Computed values

Within GGA-PBEsol, rhombohedral LaGaO3 in R-3c (remark: doubtful: it includes the strain energy of another functional's geometry) is found to have an E_f of -2.8 eV atom⁻¹.